{"compound": "interstitial hydrogen near the interface between amorphous HfO₂ and the underlying amorphous In₂O₃", "system": "within amorphous In₂O₃, 2.3 Å off interface 1, attached to 1 O in charge state q = +1, to 2 In in charge state q = -1", "method": "HISS", "remark": "one site in one model; shallow levels aren't counted; includes a wider rearrangement of the stack", "stable defect charge from VBM to CBM of amorphous In₂O₃ [e]": 1}